[hybrid DFT (HSE06)] near-interfacial silicon vacancy in a SiO2/Si0.75Ge0.25 heterostructure ((110) orientation, Si0.75Ge0.25 strained in plane to match silicon), d_int = 4.7 Å in Si0.75Ge0.25 (interface #1), 1NN shell: 1 Ge, 3 Si (remark: one site in one model; shallow levels aren't counted): lowest-energy charge state with the Fermi level at the Si0.75Ge0.25 valence band edge = 0.00 e, charge state with the lowest formation energy for EF at the CBM of Si0.75Ge0.25 = -2 e
[DFT (r2SCAN)] a Si vacancy near the interface of HfO2/SiO2 on Si0.75Ge0.25(001) strained to Si, 4.5 Å into the Si0.75Ge0.25 from interface 4, the lower (001) face of Si0.75Ge0.25 against SiO2, at a site bonded to 1 Ge + 3 Si (remark: one site in one model; shallow levels aren't counted; includes a wider rearrangement of the stack): lowest-energy charge state with the Fermi level at the Si0.75Ge0.25 valence band edge = 0.00 e, charge state with the lowest formation energy for EF at the CBM of Si0.75Ge0.25 = -2 e
[TASK] Ge vacancy near the interface of pseudomorphic Si on Si0.75Ge0.25(001), d_int = 7.5 Å in Si0.75Ge0.25 (interface #1), 1NN shell: 2 Ge, 2 Si (remark: one site in one model; shallow levels aren't counted; a nearby site is lower; a lower state of another sort isn't counted; includes a wider rearrangement of the stack): lowest-energy charge state with the Fermi level at the Si0.75Ge0.25 valence band edge = 0.00 e, charge state with the lowest formation energy for EF at the CBM of Si0.75Ge0.25 = -2 e